DFT results

crystal; space group; functional; formation enthalpy [eV/atom]
orthorhombic Al2CaS2Se2; Cccm; r²SCAN; -1.51